First-principles data

PW91 run on orthorhombic Y2BiNbO7 [Imma] finished: volume = 14 Å³/atom